Simulation summary

Q: What does r2SCAN ΔSCF on r2SCAN+rVV10 geometries give for a surface Ti atom (bonded to 8 Si, and to F of the adsorbate; 0.1 Å above the adsorbate-free surface's top heavy atom) beside intact adsorbed SiF4 on bare C54-TiSi2(001) (coverage 0.64 per nm²) (remark: its lab check passed, but had no case like this; the thin slab distorts; the surface is metastable, as it has a lower form; its calibration, in a metal, may not carry over; a bond of the surface opens)?
A: The Ti 2p3/2 core-level binding energy (CLBE, Fermi-level reference, aligned to one measured peak) is 454.21 eV.

Q: What does HSE06 ΔSCF on r2SCAN+rVV10 geometries give for a surface O atom (bonded to H and Si, and to Al of the adsorbate; donating an H bond to O; level with the adsorbate-free surface's top heavy atom) beside intact adsorbed AlMe2Cl on Si(100)-(2×1) with every dimer capped by one OH and one H, the OH groups aligned on one side of the row (adsorption density 0.85 nm⁻²) (remark: its lab check passed, but had no case like this)?
A: The O 1s core-level binding energy (CLBE, from the surface's pre-adsorption vacuum level, aligned to one measured peak) is 537.52 eV.

Task: estimate the rev-vdW-DF2//r2SCAN+rVV10 result for the reaction [C6H6N]* + Hf(NMe2)4 → NMe2* + [C6H6N]Hf(NMe2)3 (Hf(NMe2)4 = tetrakis(dimethylamido)hafnium) at a full inhibitor layer of aniline (bound by aniline + OH* → C6H6N* + H2O; 4.3 per nm²), less one molecule per cell, on amorphous InGaZnO4 with 6.9 OH per nm² (1.16 nm² cell) (remark: not checked against measurements; may be too low, as electrons probably enter the slab's coarsely sampled conduction band; one patch of a glass that a learned potential made; the slab has a lower form).
Answer: transition-state energy relative to the separated reactants 1.87 eV, E_TS − E_IS, with the adsorbed state as initial state (IS) 2.67 eV, reaction energy with the products still adsorbed, referenced to the separated reactants 0.34 eV and overall reaction energy, separated reactants to separated products 0.39 eV

Q: What does r2SCAN+rVV10 give for the reaction GaMe3 → GaMe2* + Me* (dissociative adsorption) on bare Rh(111) facet (0.99 nm² simulation cell) (remark: this method missed its lab check on barriers; no saddle was found; r2SCAN+rVV10's magnetism here may be an artefact)?
A: The activation energy from the start of the reaction path is 0.00 eV.